dissociative electron ionisation of an isolated Ru(CO)3(N2) molecule into Ru(CO)3⁺, neutral N2 and 2 outgoing electrons; r2SCAN-D4//ωB97X-D3(BJ) (remark: not checked against measurements); thermodynamic threshold (T = 0 K): 8.69 eV
gas-phase DEA channel InCl(NH2)2 + e⁻ → InCl(NH2)⁻ + NH2; CCSD(T)//ωB97X-D3(BJ) (remark: not checked against measurements); thermodynamic threshold (T = 0 K): 0.42 eV
gas-phase dissociative ionization e⁻ + Ti(OEt)4 → Ti(OEt)3⁺ + OEt + 2 e⁻; ωB97M-V//ωB97X-D3(BJ) (remark: not checked against measurements; a structure keeps a stray imaginary mode); thermodynamic threshold (T = 0 K): 10.44 eV
gas-phase negative ion formation via e⁻ + BCl2(NSi2H6) → BCl(NSi2H6) + Cl⁻; CCSD(T)//ωB97X-D3(BJ) (remark: not checked against measurements); thermodynamic threshold (T = 0 K): 1.58 eV